{"formula": "TiNiGe", "sg": "P-6m2", "xc": "r2SCAN", "ρ [g cm⁻³]": 7.260, "nearest-neighbor distance averaged over all atoms [angstrom]": 2.469, "length of lattice vector a [angstrom]": 4.036, "c [angstrom]": 2.906, "⟨d⟩ from the Ni site to its 3 NNs [angstrom]": 2.330, "measured": "TiNiGe (NiTiSi type, Pnma): density = 7.11 g/cm³ (293 K, X-ray density, X-ray diffraction)"}
{"formula": "MgPb3Se3Te", "sg": "R3m", "xc": "HSE06", "ρ [g cm⁻³]": 6.531, "nearest-neighbor distance averaged over all atoms [angstrom]": 2.697, "length of lattice vector a [angstrom]": 10.13, "c [angstrom]": 8.678, "⟨d⟩ from the Mg site to its 3 NNs [angstrom]": 2.562}
{"formula": "TaNb2Mn", "sg": "Immm", "xc": "r2SCAN", "ρ [g cm⁻³]": 10.86, "nearest-neighbor distance averaged over all atoms [angstrom]": 2.700, "length of lattice vector a [angstrom]": 3.166, "unit cell dimension b [angstrom]": 4.427, "c [angstrom]": 9.198, "⟨d⟩ from the Ta site to its 14 NNs [angstrom]": 2.944}
{"formula": "Ag2HfAs2", "sg": "P-3m1", "xc": "r2SCAN", "ρ [g cm⁻³]": 9.014, "nearest-neighbor distance averaged over all atoms [angstrom]": 2.684, "length of lattice vector a [angstrom]": 4.085, "c [angstrom]": 6.935, "⟨d⟩ from the Ag site to its 4 NNs [angstrom]": 2.707}
{"formula": "ordered Ba0.5Sr0.5Ta2O6", "sg": "P2/m", "xc": "HSE06", "ρ [g cm⁻³]": 7.726, "nearest-neighbor distance averaged over all atoms [angstrom]": 2.001, "length of lattice vector a [angstrom]": 5.954, "unit cell dimension b [angstrom]": 3.893, "c [angstrom]": 10.58, "conventional unit cell angle β [°]": 90.66}
{"formula": "ordered Sr0.5Ca0.5Mg2PAs", "sg": "Cm", "xc": "r2SCAN", "ρ [g cm⁻³]": 3.114, "nearest-neighbor distance averaged over all atoms [angstrom]": 2.707, "length of lattice vector a [angstrom]": 16.21, "unit cell dimension b [angstrom]": 4.326, "c [angstrom]": 7.486, "conventional unit cell angle β [°]": 117.5}
{"formula": "VTi3Si2Ge2", "sg": "Pm", "xc": "r2SCAN", "ρ [g cm⁻³]": 5.500, "nearest-neighbor distance averaged over all atoms [angstrom]": 2.489, "length of lattice vector a [angstrom]": 5.005, "unit cell dimension b [angstrom]": 3.612, "c [angstrom]": 7.058, "conventional unit cell angle β [°]": 110.4}
{"formula": "LaInGaAl2", "sg": "Cmcm", "xc": "PBEsol", "ρ [g cm⁻³]": 5.757, "nearest-neighbor distance averaged over all atoms [angstrom]": 2.752, "length of lattice vector a [angstrom]": 6.251, "unit cell dimension b [angstrom]": 11.29, "c [angstrom]": 6.172, "mean bond length at the Ga site for 5-fold coordination [angstrom]": 2.603}
{"formula": "Tb2MnCo3Si4", "sg": "C222", "xc": "PBEsol", "ρ [g cm⁻³]": 7.685, "nearest-neighbor distance averaged over all atoms [angstrom]": 2.401, "length of lattice vector a [angstrom]": 5.479, "unit cell dimension b [angstrom]": 9.529, "c [angstrom]": 5.479, "mean bond length at the Mn site for 4-fold coordination [angstrom]": 2.252}
{"formula": "ordered KTe0.5Se1.5", "sg": "Cc", "xc": "PBEsol", "ρ [g cm⁻³]": 3.682, "nearest-neighbor distance averaged over all atoms [angstrom]": 2.775, "length of lattice vector a [angstrom]": 7.859, "unit cell dimension b [angstrom]": 13.72, "c [angstrom]": 7.766, "conventional unit cell angle β [°]": 107.5}
{"formula": "HfSe2 (hafnium diselenide)", "sg": "Pbca", "xc": "r2SCAN", "ρ [g cm⁻³]": 8.196, "nearest-neighbor distance averaged over all atoms [angstrom]": 2.654, "length of lattice vector a [angstrom]": 6.466, "unit cell dimension b [angstrom]": 12.57, "c [angstrom]": 6.707, "mean radius of the first coordination shell around the selenium site [angstrom]": 2.744, "measured": "HfSe2 (P-3m1): density = 7.46 g/cm³"}
{"formula": "Ca2Zn3La", "sg": "P4/mmm", "xc": "r2SCAN", "ρ [g cm⁻³]": 4.583, "nearest-neighbor distance averaged over all atoms [angstrom]": 3.179, "length of lattice vector a [angstrom]": 3.656, "c [angstrom]": 11.26, "mean radius of the first coordination shell around the zinc site [angstrom]": 3.365}
{"formula": "TaRh2Al", "sg": "Fm-3m", "xc": "r2SCAN", "ρ [g cm⁻³]": 11.55, "nearest-neighbor distance averaged over all atoms [angstrom]": 2.683, "length of lattice vector a [angstrom]": 6.197, "⟨d⟩ from the Rh site to its 8 NNs [angstrom]": 2.683}
{"formula": "ZrS2 (zirconium disulfide)", "sg": "R-3m", "xc": "r2SCAN+rVV10", "ρ [g cm⁻³]": 3.674, "nearest-neighbor distance averaged over all atoms [angstrom]": 2.566, "length of lattice vector a [angstrom]": 3.679, "c [angstrom]": 17.97, "⟨d⟩ from the S site to its 3 NNs [angstrom]": 2.566, "measured": "ZrS2 (phase not stated): density = 3.87 g/cm³ (hexagonal)"}
{"formula": "ordered Ga0.5Al0.5Sb", "sg": "Pmc21", "xc": "r2SCAN", "ρ [g cm⁻³]": 4.844, "nearest-neighbor distance averaged over all atoms [angstrom]": 2.658, "length of lattice vector a [angstrom]": 4.343, "unit cell dimension b [angstrom]": 7.508, "c [angstrom]": 7.154, "⟨d⟩ from the Sb site to its 4 NNs [angstrom]": 2.666}
{"formula": "Ti4SiN3", "sg": "R-3m", "xc": "PBEsol", "ρ [g cm⁻³]": 5.031, "nearest-neighbor distance averaged over all atoms [angstrom]": 2.150, "length of lattice vector a [angstrom]": 2.964, "c [angstrom]": 34.05, "⟨d⟩ from the Si site to its 6 NNs [angstrom]": 2.710}